Simulation summary

formula & space group & system & theory & remark & specific surface energy [J/m^2] & observed \\
\hline
Zn2SeTe & P3m1 & (11-20) surface, 4.1 Å film & PBE & doubtful: it includes the strain energy of another functional's geometry & 0.2 & - \\
Ag3In2BiO6 & C2/m & (010) surface, 5.1 Å film & MACE-MPA-0+D3(BJ) (machine-learned potential) & - & 1.0 & - \\
BeZnS2 & R3m & (11-20) surface, 7.2 Å film & PET-OMat-S (machine-learned potential) & - & 0.4 & - \\
L10 NiFe & P4/mmm & (110) surface, 10.5 Å film & MACE-MPA-0 (machine-learned potential) & - & 2.6 & - \\
anti-K2NiF4-type As2Ca4O(100) surface & - & 11.2 Å thick & r2SCAN+rVV10 & - & 1.1 & - \\
hydrophilite (calcium chloride) & - & (010) face, 13.0 Å thick & r2SCAN+D3(BJ) & doubtful: it includes the strain energy of another functional's geometry & 0.4 & - \\
Ni2Pt(001) surface & Immm & 7.7 Å thick & MEAM (force field) & - & 1.7 & - \\
ordered SnSi1.5Ge1.5C(010) surface & Cm & 7.5 Å thick & LDA & doubtful: it includes the strain energy of another functional's geometry & 1.1 & - \\
PtSiZr(010) surface & Pnma & 3.9 Å thick & PBEsol & doubtful: it includes the strain energy of another functional's geometry & 2.4 & - \\
ordered PtGe0.5Si0.5(100) surface & Pmma & 7.4 Å thick & PET-MAD-S 1.6 (machine-learned potential) & - & 0.6 & - \\
strontium hexaboride(110) surface & Pm-3m & 11.9 Å thick & r²SCAN & - & 3.0 & - \\
ordered Hf0.5Zr0.5O2(100) surface & Pmmn & 5.4 Å thick & PBE & - & 1.8 & - \\
vacancy-ordered double perovskite cesium hexachlorotitanate(111) surface & - & 11.8 Å thick & PET-MAD-S 1.6 (machine-learned potential) & - & 0.1 & - \\
TiNiSi4 & R-3m & (11-20) surface, 9.1 Å film & r²SCAN & - & 1.6 & - \\
α-Zr & P63/mmc & (11-20) surface, 9.6 Å film & LDA & doubtful: it includes the strain energy of another functional's geometry & 1.9 & Zr (α (hcp), P63/mmc): mean surface energy 1.9 J/m² \\
wurtzite aluminum phosphide(10-10) surface & P6_3mc & 16.7 Å thick & PBE+D3(BJ) & doubtful: it includes the strain energy of another functional's geometry & 1.0 & - \\
Al3As2Sb(100) surface & Imm2 & 8.3 Å thick & PBE & doubtful: it includes the strain energy of another functional's geometry & 0.6 & - \\
rutile WO2 & P42/mnm & (110) surface, 3.5 Å film & PBE & - & 1.4 & - \\
Ge6NbTa2(001) surface & C222 & 6.8 Å thick & PET-OMAD-S (machine-learned potential) & - & 1.8 & - \\
PdPtSi2(100) surface & Pmn2_1 & 3.6 Å thick & PBE & - & 1.1 & - \\
As2GaIn2Sb(010) surface & Imm2 & 19.6 Å thick & PBEsol+D3(BJ) & doubtful: it includes the strain energy of another functional's geometry & 0.8 & - \\
indium phosphide(110) surface & - & 12.5 Å thick & PBE & doubtful: it includes the strain energy of another functional's geometry & 0.6 & surface energy 0.86 J/m² (single crystal, (110) face, indentation bend fracture) \\
WC-type niobium nitride(11-20) surface & - & 5.9 Å thick & PBEsol & doubtful: it includes the strain energy of another functional's geometry & 3.1 & - \\
C4Si3Ti(11-20) surface & P3m1 & 6.3 Å thick & PBE & doubtful: it includes the strain energy of another functional's geometry & 2.3 & - \\
InN3Sc2(001) surface & Immm & 19.2 Å thick & PBEsol & - & 2.8 & - \\
Mn3Sn(0001) surface & P6_3/mmc & 4.3 Å thick & PBE & - & 1.4 & - \\
B1 rubidium bromide(110) surface & - & 7.3 Å thick & LDA & - & 0.3 & - \\
potassium tetrafluoroaluminate(100) surface & I-4m2 & 11.0 Å thick & PBEsol & - & 0.2 & - \\
Ni3Sn & P63/mmc & (0001) surface, 8.5 Å film & optB88-vdW & doubtful: it includes the strain energy of another functional's geometry & 1.7 & - \\
MoO5W(010) surface & Amm2 & 3.7 Å thick & r²SCAN & doubtful: it includes the strain energy of another functional's geometry & 0.6 & - \\
CuSTeZn(11-20) surface & R3m & 7.6 Å thick & MACE-MPA-0 (machine-learned potential) & - & 0.3 & - \\
MnP-type NiSi & Pnma & (110) surface, 8.4 Å film & PBEsol & - & 2.3 & - \\